First-principles data

La2O3 (lanthanum oxide) (Pnma, #62), (100) biaxial strain, ε∥ = +1%, ε⊥ = 0
functional: PET-OMat-S+D3(BJ) (machine-learned potential)
strain energy Es: 2.333 meV/atom
average in-plane stress (tensile positive): 2.368 GPa

Sc2Al3SiGe (P-1, #2), (001)-plane biaxial strain: +1.5%
functional: PET-OMat-S (machine-learned potential)
strain energy Es: 4.359 meV/atom
average in-plane stress (tensile positive): 2.554 GPa

Fe2Mn (C2/m, #12), +3% axial strain in the [010] direction
functional: MEAM (force field)
strain energy Es: 2.431 meV/atom
uniaxial stress (+ tensile, − compressive): 2.258 GPa

Ag12CuIn3 (P4/mmm), -1.2% uniaxial strain along [110]
functional: PET-OMAD-S (machine-learned potential)
strain energy Es: 0.679 meV/atom
uniaxial stress (+ tensile, − compressive): -1.058 GPa

Chevrel-phase Mo3S4, +1.5% shear deformation between [11-20] and [0001]
functional: r2SCAN meta-GGA
strain energy Es: 0.487 meV/atom
shearing stress (τ): 0.567 GPa

hexagonal Mn3Ge (P63/mmc), +1.5% uniaxial strain along [0001], other dimensions held
functional: MACE-MPA-0 (machine-learned potential)
strain energy Es: 1.858 meV/atom
uniaxial stress (+ tensile, − compressive): 3.264 GPa

BAl6P2As5 (Imm2, #44), (001)-plane biaxial strain: +0.5%
functional: PET-MAD-S 1.6+D3(BJ) (machine-learned potential)
strain energy Es: 0.417 meV/atom
average in-plane stress (tensile positive): 0.639 GPa

ordered Hg0.4Cd0.6Se0.8Te0.2 (Imm2, #44), (100)-plane biaxial strain: -1%
functional: SOGGA11
strain energy Es: 1.764 meV/atom
average in-plane stress (tensile positive): -0.661 GPa

TiCoPtAl (Pmma, #51), +1.5% axial strain in the [010] direction
functional: EAM (force field)
strain energy Es: 0.850 meV/atom
uniaxial stress (+ tensile, − compressive): 1.272 GPa

Sn4Ge10SiC (P1, #1), (001)-plane biaxial strain: -1.5%
functional: r2SCAN meta-GGA
strain energy Es: 4.817 meV/atom
average in-plane stress (tensile positive): -2.131 GPa

FePd6Sb (P4/mmm, #123), (001) biaxial strain, ε∥ = +3%, ε⊥ = 0
functional: SevenNet-0 (machine-learned potential)
strain energy Es: 26.05 meV/atom
average in-plane stress (tensile positive): 8.115 GPa

In4BNP4 (R3m, #160), -3.6% axial strain in the [0001] direction
functional: DFT (PBEsol)
strain energy Es: 13.14 meV/atom
uniaxial stress (+ tensile, − compressive): -5.568 GPa